| crystal | symmetry | system | theory | remark | result |
|---|---|---|---|---|---|
| Ru2HfSi | Fm-3m | - | HSE06 | - | calculated least direct gap 0.91 eV; calculated band gap with spin-orbit coupling 0.80 eV |
| CsSc3Ta2W2O16 | C2/c | - | HSE06 | - | calculated least direct gap 4.94 eV; density 6.71 g/cm³ |
| LiCrTe2 | R-3m | - | r2SCAN+rVV10 | - | net magnetic moment 0.00 μB per atom |
| Ta5W4C10 | P-1 | (1-14) face | r²SCAN | - | surface energy 1.57 J/m² |
| Co5Ga | P4/mmm | - | r²SCAN | - | density 8.89 g/cm³; energy above competing phases 35 meV/atom; cohesive energy 4.44 eV/atom; states at Fermi level 0.54 per eV per atom |
| Zn | P6_3/mmc | face: (0 0 1) | r2SCAN+rVV10 | with most of the surface rearranged | share of the equilibrium shape on {0001} 36 % |
| 4H-BaRuO3 | P63/mmc | - | r²SCAN | - | share of the equilibrium shape on {0001} 5 % |
| Sr2Pa3Hf5N10 | C2/m | - | r²SCAN | - | density 11.67 g/cm³; energy above competing phases 45 meV/atom; cohesive energy 6.84 eV/atom; states at Fermi level 0.36 per eV per atom |
| TlCu6Pd25S14 | Cm | - | r²SCAN | - | formation energy -0.30 eV per atom |
| Cu2ZnTiS4 | I-4 | - | HSE06 | - | net magnetic moment 0.00 μB per atom |
| Y2O2(CN2) | P-3m1 | - | r²SCAN | - | density 4.26 g/cm³; energy above competing phases -66 meV/atom; cohesive energy 6.84 eV/atom |
| AcWN3 | R3m | - | r²SCAN | - | density 11.06 g/cm³; energy above competing phases -80 meV/atom; cohesive energy 6.37 eV/atom |